Calculated properties

## LiRuSe2 (Cm)
DFT (r2SCAN) results
heat of formation: -0.62 eV/atom

## Cr7Se9Cl3 (P1)
DFT (r2SCAN) results
theoretical electronic band gap: 0.41 eV

## K2BaSn4 (I4/mcm)
DFT (PBE) results
heat of formation: -0.38 eV/atom

## Ti2NbRu (P4/nmm)
DFT (r2SCAN) results
theoretical density: 7.58 g/cc
energy relative to competing phases: 47 meV/atom
cohesive energy (E_coh): 5.89 eV/atom
D(EF): 1.01 per eV per atom